formula, system, functional, remark, result
a free-standing (001) film of 3 cation layers cut from polar orthorhombic (Pca21) HfO2, "polar axis c, with 2 H2O taken up on each face and 1 × (H⁺ taken off on the positive face and H⁺ added on the negative face) per 26 Å² cell", one-shot HSE06 on r2SCAN+rVV10 orbitals and geometries, this method missed its lab check; sensitive to the arrangement of H; the k-mesh can miss a band edge, "ionisation energy (from the bulk band edge, polarization's positive face) 6.89 eV; ionisation energy (from the bulk band edge, polarization's negative face) 6.40 eV"
a free-standing (111) film of 5 cation layers cut from monoclinic (P21/c) Hf0.5Zr0.5O2, "Hf and Zr in alternate planes, with 1 HF taken up on each face per 49 Å² cell", r2SCAN+rVV10, not checked against measurements; sensitive to the arrangement of H; the k-mesh can miss a band edge, ionisation energy (mean of both faces) 7.62 eV; electron affinity (mean of both faces) 3.25 eV; calculated band gap (counting any surface states) 4.4 eV
"freestanding ZrO2 membrane with (-111) faces and 2 cation layers, derived from the monoclinic P21/c polymorph", "O → 2 F substitution, 4 per 44 Å² on each side", HSE06 on r2SCAN+rVV10 geometries, this method missed its lab check; it may have no barrier to the lower form; only metastable; the k-mesh can miss a band edge, "ionisation energy (from the bulk band edge, face with the higher vacuum level) 10.65 eV; ionisation energy (from the bulk band edge, face with the lower vacuum level) 10.57 eV"
a free-standing (100) film of 8 cation layers cut from anatase (I41/amd) TiO2, "at -2% biaxial strain, bare", one-shot HSE06 on r2SCAN+rVV10 orbitals and geometries, this method missed its lab check; the k-mesh can miss a band edge, "ionisation energy (from the bulk band edge, mean of both faces) 8.07 eV"
"freestanding (11-20)-oriented α-Ga2O3 (corundum structure, R-3c) film 7 cation layers thick", "Miller indices referred to a 5.0 × 5.0 × 13.4 Å cell, clean surface", one-shot HSE06 on r2SCAN+rVV10 orbitals and geometries, this method missed its lab check; the k-mesh can miss a band edge, "ionisation energy (from the bulk band edge, mean of both faces) 9.12 eV"
freestanding GaN thin film with (11-20) orientation and 7 cation layers derived from the wurtzite structure (P63mc), clean slab, one-shot HSE06 on r2SCAN+rVV10 orbitals and geometries, this method missed its lab check; the k-mesh can miss a band edge, "ionisation energy (from the bulk band edge, mean of both faces) 6.67 eV"
freestanding AlN thin film with (11-20) orientation and 7 cation layers derived from the wurtzite structure (P63mc), clean slab, one-shot HSE06 on r2SCAN+rVV10 orbitals and geometries, not checked against measurements; the k-mesh can miss a band edge, ionisation energy (mean of both faces) 6.59 eV; electron affinity (mean of both faces) 2.33 eV; calculated band gap (counting any surface states) 4.3 eV
Pca2_1 ZrO2 (100) slab in vacuum (6 cation layers), "polar axis c, 1×2 cell, bare, doped with 1 Ti for Zr per 51 Å² cell, dopants in the second cation layer", one-shot HSE06 on r2SCAN+rVV10 orbitals and geometries, not checked against measurements; the doped film is only metastable; the k-mesh can miss a band edge, ionisation energy (face near the dopants) 8.33 eV; ionisation energy (far face) 8.34 eV; electron affinity (face near the dopants) 3.21 eV; electron affinity (far face) 3.23 eV; calculated band gap (counting any surface states) 5.1 eV
free-standing θ-Al2O3(-201) slab (C2/m) with 4 cation layers, "Miller indices referred to a 11.8 × 2.9 × 5.6 Å cell, clean surface", r2SCAN+rVV10, "not checked against measurements; the film left that phase as it relaxed, and what it became depends on the search; the k-mesh can miss a band edge", ionisation energy (mean of both faces) 7.93 eV; electron affinity (mean of both faces) 2.99 eV; calculated band gap (counting any surface states) 4.9 eV